| Compound | System | Method | Remark | log10 of the uptake rate ratio of Cu(111) to SiO2 at 150 °C | log10 of the uptake rate ratio of Cu(111) to SiO2 at 250 °C | log10 of the uptake rate ratio of Cu(111) to SiO2 at 350 °C |
|---|---|---|---|---|---|---|
| pair of bare Cu(111) and, as its reference, amorphous SiO2 with 4.1 OH/nm² | initial uptake of pentakis(dimethylamido)tantalum after the inhibitor acetylacetone (enol) (100 Pa; a layer with a one-molecule gap in each cell wherever it stays), at 10 Pa precursor | transition-state theory on optB88-vdW//r²SCAN+rVV10 (no better than guessing on published processes) | r2SCAN+rVV10 missed its lab check on sticking probabilities; first steps on ideal surfaces, not a film's selectivity; one patch of a glass that a learned potential made; the slab has a lower form; this approach missed its lab check on selectivity; uptake on Cu(111) may be too high | 0.0 | -0.1 | -0.5 |